First-principles data

PBEsol run on monoclinic P21/c ZrO2 doped with 25% Sn on the cation sites, zero external stress, random alloy modelled by one Zr24Sn8O64 SQS (remark: not checked against measurements) finished: energy relative to the polar Pca21 phase = -38.0 meV per formula unit
LDA run on monoclinic (P21/c) Hf0.5Zr0.5O2 with Ce on 12.5% of the cation sites, stress-free, one quasi-random Hf14Zr14Ce4O64 cell (remark: not checked against measurements) finished: energy relative to the polar Pca21 phase = -14.6 meV per formula unit
PBEsol run on monoclinic (P21/c) HfO2 with Lu on 3.12% of the cation sites and Nb on 3.12% of the cation sites, stress-free, one quasi-random Hf30LuNbO64 cell (remark: not checked against measurements) finished: energy relative to the polar Pca21 phase = -58.8 meV per formula unit
HSE06 on r2SCAN+rVV10 geometries run on monoclinic (P21/c) HfO2 with Ta on 12.5% of the cation sites and N on 6.25% of the anion sites, stress-free, one quasi-random Hf28Ta4O60N4 cell (remark: not checked against measurements) finished: energy relative to the polar Pca21 phase = -84.7 meV per formula unit
HSE06 on r2SCAN+rVV10 geometries run on monoclinic (P21/c) HfO2 with Al on 12.5% of the cation sites, Ge on 6.25% of the cation sites and compensating vacancies on 3.12% of the O sites, stress-free, one quasi-random Hf26Al4Ge2O62 cell (remark: not checked against measurements; the polar phase is strongly distorted) finished: energy relative to the polar Pca21 phase = -90.6 meV per formula unit
LDA run on Sb-doped m-ZrO2 (P21/c), 6.25 cat% Sb, with 1.56% compensating O vacancies, zero external stress, random alloy modelled by one Zr30Sb2O63 SQS (remark: not checked against measurements) finished: energy relative to the polar Pca21 phase = -25.4 meV per formula unit
LDA run on Cd-doped m-Hf0.5Zr0.5O2 (P21/c), 6.25 cat% Cd, with 3.12% compensating O vacancies, zero external stress, random alloy modelled by one Hf15Zr15Cd2O62 SQS (remark: not checked against measurements) finished: energy relative to the polar Pca21 phase = -37.7 meV per formula unit
HSE06 on r2SCAN+rVV10 geometries run on antipolar orthorhombic Pbca HfO2 with a bismuth cation fraction of 12.5% and a compensating oxygen-vacancy concentration of 3.12% of O sites, zero external stress, random alloy modelled by one Hf28Bi4O62 SQS (remark: not checked against measurements) finished: energy relative to the polar Pca21 phase = 7.2 meV per formula unit
r2SCAN run on non-polar orthorhombic (Pbcn) HfO2 with Si on 12.5% of the cation sites, with the dopants filling adjacent cation planes in turn, normal to the polar phase's a axis, supercell of Hf28Si4O64, σ_ij = 0 for all components (remark: not checked against measurements) finished: energy relative to the polar Pca21 phase = -8.5 meV per formula unit
LDA run on titanium-doped tetragonal-phase Hf0.5Zr0.5O2 (P42/nmc), doping level 12.5% of cation sites, zero external stress, random alloy modelled by one Hf14Zr14Ti4O64 SQS (remark: the same calculation in r2SCAN+rVV10 missed its lab check; the tetragonal cell is distorted, and is tetragonal only on average) finished: energy relative to the polar Pca21 phase = 28.6 meV per formula unit
r2SCAN+rVV10 run on P21/c-phase Hf0.5Zr0.5O2 with 6.25% of cation sites La, 6.25% of cation sites Al and 3.12% of O sites vacant to compensate charge, zero external stress, random alloy modelled by one Hf14Zr14La2Al2O62 SQS (remark: not checked against measurements; the polar phase is strongly distorted) finished: energy relative to the polar Pca21 phase = -15.4 meV per formula unit
HSE06 on r2SCAN+rVV10 geometries run on Lu-doped, O-deficient tetragonal ZrO2 (P42/nmc) with Lu on 12.5% of cation sites and compensating vacancies on 3.12% of O sites, zero external stress, random alloy modelled by one Zr28Lu4O62 SQS (remark: the same calculation in r2SCAN+rVV10 missed its lab check) finished: energy relative to the polar Pca21 phase = -26.3 meV per formula unit
LDA run on monoclinic P21/c phase of HfO2 with 3.12 cat.% Sn and an uncompensated O-vacancy site fraction of 3.12%, zero external stress, random alloy modelled by one Hf31SnO62 SQS (remark: not checked against measurements) finished: energy relative to the polar Pca21 phase = -52.9 meV per formula unit
r2SCAN+rVV10 run on cation-anion co-doped m-HfO2 (P21/c), Sc on 3.12% of cation sites, F on 1.56% of anion sites, zero external stress, random alloy modelled by one Hf31ScO63F SQS (remark: not checked against measurements) finished: energy relative to the polar Pca21 phase = -43.3 meV per formula unit
HSE06 on r2SCAN+rVV10 geometries run on monoclinic (P21/c) Hf0.5Zr0.5O2 with Gd on 6.25% of the cation sites and compensating vacancies on 1.56% of the O sites, stress-free, one quasi-random Hf15Zr15Gd2O63 cell (remark: not checked against measurements) finished: energy relative to the polar Pca21 phase = -56.0 meV per formula unit
HSE06 on r2SCAN+rVV10 geometries run on In/Ta-codoped HfO2 in the antipolar Pbca phase, 3.12 cation% In and 3.12 cation% Ta, zero external stress, random alloy modelled by one Hf30InTaO64 SQS (remark: not checked against measurements) finished: energy relative to the polar Pca21 phase = -13.1 meV per formula unit
r2SCAN+rVV10 run on vacancy-compensated antipolar Pbca-Hf0.5Zr0.5O2 (6.25 cation% La, 3.12 cation% Ge, 1.56% of O sites vacant), zero external stress, random alloy modelled by one Zr15Hf14La2GeO63 SQS (remark: not checked against measurements) finished: energy relative to the polar Pca21 phase = -13.1 meV per formula unit
HSE06 on r2SCAN+rVV10 geometries run on antipolar orthorhombic Pbca HfO2 with an aluminum cation fraction of 12.5% and a compensating oxygen-vacancy concentration of 3.12% of O sites, zero external stress, random alloy modelled by one Hf28Al4O62 SQS (remark: not checked against measurements; a more distorted form of the stress-free polar phase is lower) finished: energy relative to the polar Pca21 phase = 12.9 meV per formula unit
r2SCAN+rVV10 run on germanium-doped Hf0.5Zr0.5O2, antipolar orthorhombic phase (Pbca), dopant concentration 6.25% of cation sites, zero external stress, random alloy modelled by one Hf15Zr15Ge2O64 SQS (remark: not checked against measurements) finished: energy relative to the polar Pca21 phase = 8.2 meV per formula unit
r2SCAN+rVV10 run on La/Nb-codoped ZrO2 in the antipolar Pbca phase, 12.5 cation% La and 12.5 cation% Nb, zero external stress, random alloy modelled by one Zr24La4Nb4O64 SQS (remark: not checked against measurements; the polar phase is strongly distorted) finished: energy relative to the polar Pca21 phase = 4.3 meV per formula unit
r2SCAN run on antipolar orthorhombic Pbca ZrO2 with a calcium cation fraction of 3.12% and a compensating oxygen-vacancy concentration of 1.56% of O sites, zero external stress, random alloy modelled by one Zr31CaO63 SQS (remark: not checked against measurements) finished: energy relative to the polar Pca21 phase = -8.6 meV per formula unit
HSE06 on r2SCAN+rVV10 geometries run on antipolar orthorhombic (Pbca) HfO2 with Ce on 12.5% of the cation sites, with the dopants filling adjacent cation planes in turn, normal to the polar phase's a axis, supercell of Hf28Ce4O64, σ_ij = 0 for all components (remark: not checked against measurements) finished: energy relative to the polar Pca21 phase = -7.8 meV per formula unit
HSE06 on r2SCAN+rVV10 geometries run on ZrO2, non-polar orthorhombic phase (Pbcn), Mo on 12.5% and compensating vacancies on 6.25% of cation sites, zero external stress, random alloy modelled by one Zr26Mo4O64 SQS (remark: not checked against measurements) finished: energy relative to the polar Pca21 phase = 6.0 meV per formula unit
HSE06 on r2SCAN+rVV10 geometries run on tetragonal (P42/nmc) HfO2 with Fe on 6.25% of the cation sites and compensating vacancies on 1.56% of the O sites, stress-free, one quasi-random Hf30Fe2O63 cell (remark: the same calculation in r2SCAN+rVV10 missed its lab check; the tetragonal cell is distorted, and is tetragonal only on average) finished: energy relative to the polar Pca21 phase = 26.1 meV per formula unit
r2SCAN+rVV10 run on Nd-doped, O-deficient tetragonal Hf0.5Zr0.5O2 (P42/nmc) with Nd on 18.8% of cation sites and compensating vacancies on 4.69% of O sites, zero external stress, random alloy modelled by one Hf13Zr13Nd6O61 SQS (remark: this method missed its lab check; the polar phase is strongly distorted; the tetragonal cell is distorted, and is tetragonal only on average; nearer to cubic than to tetragonal) finished: energy relative to the polar Pca21 phase = -52.8 meV per formula unit
LDA run on m-phase HfO2 (P21/c) containing lanthanum at 6.25% and molybdenum at 3.12% of all cations, zero external stress, random alloy modelled by one Hf29La2MoO64 SQS (remark: not checked against measurements) finished: energy relative to the polar Pca21 phase = -26.6 meV per formula unit
PBEsol run on monoclinic (P21/c) ZrO2 with Er on 6.25% of the cation sites and compensating vacancies on 1.56% of the O sites, stress-free, one quasi-random Zr30Er2O63 cell (remark: not checked against measurements) finished: energy relative to the polar Pca21 phase = -44.8 meV per formula unit
HSE06 on r2SCAN+rVV10 geometries run on HfO2 in the centrosymmetric orthorhombic Pbcn structure with aluminum and scandium substituting for 3.12% and 3.12% of the cations, respectively, and charge-balancing vacancies at 1.56% of the oxygen positions, zero external stress, random alloy modelled by one Hf30AlScO63 SQS (remark: not checked against measurements) finished: energy relative to the polar Pca21 phase = -3.2 meV per formula unit
r2SCAN run on scandium- and tantalum-codoped HfO2, space group Pbcn (No. 60), cation-site fractions 12.5% Sc and 12.5% Ta, zero external stress, random alloy modelled by one Hf24Sc4Ta4O64 SQS (remark: not checked against measurements) finished: energy relative to the polar Pca21 phase = -8.0 meV per formula unit
LDA run on antipolar orthorhombic Pbca ZrO2 with a gallium cation fraction of 12.5% and a compensating oxygen-vacancy concentration of 3.12% of O sites, zero external stress, random alloy modelled by one Zr28Ga4O62 SQS (remark: not checked against measurements; the polar phase is strongly distorted) finished: energy relative to the polar Pca21 phase = 23.0 meV per formula unit
r2SCAN+rVV10 run on Be-doped, O-deficient tetragonal HfO2 (P42/nmc) with Be on 3.12% of cation sites and compensating vacancies on 1.56% of O sites, zero external stress, random alloy modelled by one Hf31BeO63 SQS (remark: this method missed its lab check; the tetragonal cell is distorted, and is tetragonal only on average) finished: energy relative to the polar Pca21 phase = 33.9 meV per formula unit
HSE06 on r2SCAN+rVV10 geometries run on monoclinic P21/c ZrO2 doped with 6.25% Ti on the cation sites, zero external stress, random alloy modelled by one Zr30Ti2O64 SQS (remark: not checked against measurements) finished: energy relative to the polar Pca21 phase = -64.2 meV per formula unit